TlSe-type In0.5Ga0.5Se (starting from the I4cm structure) was studied in HSE06 (remark: doubtful: it includes the strain energy of another functional's geometry), where its formation energy per atom equals -0.61 eV per atom. Al2GaInN4 (P3m1, #156) was studied in MACE-MPA-0 (machine-learned potential), where its formation energy per atom equals -0.78 eV per atom. Pb5SSe4 (I4/m) was studied in r2SCAN, where its formation energy per atom equals -0.68 eV per atom. Au4AlGa3Te8 (P1) was studied in r2SCAN (remark: doubtful: it includes the strain energy of another functional's geometry), where its formation energy per atom equals -0.28 eV per atom. Within r2SCAN, Pd12TiSc3 (P-3m1, #164) is found to have a formation energy per atom of -0.82 eV per atom. CuAg (P4/mmm, #123) was studied in LDA (remark: doubtful: it includes the strain energy of another functional's geometry), where its formation energy per atom equals 0.13 eV per atom. Within HSE06, Pb2ScLiO6 (R3, #146) (remark: doubtful: it includes the strain energy of another functional's geometry) is found to have a formation energy per atom of -1.71 eV per atom. AlGa2ScN4 (I-4, #82) was studied in RPA@r²SCAN, where its formation energy per atom equals -1.07 eV per atom. Within r²SCAN+rVV10, CdPb2Br6 (P-31m, #162) is found to have a formation energy per atom of -1.22 eV per atom. Al5Rh2Mo (Cm, #8) was studied in PET-OMAD-S (machine-learned potential), where its formation energy per atom equals -0.50 eV per atom. SnHg2Zn2S5 (C2221) was studied in r²SCAN+D3(BJ) (remark: doubtful: it includes the strain energy of another functional's geometry), where its formation energy per atom equals -0.48 eV per atom. Within r²SCAN+D3(BJ), PdNSe2F6 (Cmmm, #65) is found to have a formation energy per atom of -0.89 eV per atom. Within r²SCAN+D3(BJ), SnGa2MgO6 (P-3m1, #164) is found to have a formation energy per atom of -2.15 eV per atom. Within PBEsol, Zn7S5SeTe (R3m) is found to have a formation energy per atom of -0.69 eV per atom. Within LDA, K2NbRuO6 (Fm-3m) (remark: doubtful: it includes the strain energy of another functional's geometry) is found to have a formation energy per atom of -2.34 eV per atom. Within HSE06, zircon-type ZrSiO4 is found to have a formation energy per atom of -3.34 eV per atom. In experiments on it, the formation enthalpy is -2033.4 kJ/mol (zircon, 298 K). Within HSE06, MgSn2Pb3S6 (C2/m, #12) is found to have a formation energy per atom of -0.64 eV per atom. PbZrCa2O6 (P21/c, #14) was studied in r²SCAN+rVV10 (remark: doubtful: it includes the strain energy of another functional's geometry), where its formation energy per atom equals -2.87 eV per atom. Within SCAN+rVV10, TiV2SSe5 (P3m1) (remark: doubtful: it includes the strain energy of another functional's geometry) is found to have a formation energy per atom of -0.99 eV per atom. Zn3Pt2Ce (P6/mmm, #191) was studied in MS1 (remark: doubtful: it includes the strain energy of another functional's geometry), where its formation energy per atom equals -0.70 eV per atom. MgZnSi2O6 (P3m1) was studied in HSE06 (remark: doubtful: it includes the strain energy of another functional's geometry), where its formation energy per atom equals -2.08 eV per atom. RuTlCsF6 (F-43m, #216) was studied in TM (remark: doubtful: it includes the strain energy of another functional's geometry), where its formation energy per atom equals -2.13 eV per atom. Fe10Cr2Dy (Immm, #71) was studied in PBE, where its formation energy per atom equals 0.00 eV per atom. Within LDA, MgCd2SSe2 (P-3m1, #164) is found to have a formation energy per atom of -0.77 eV per atom.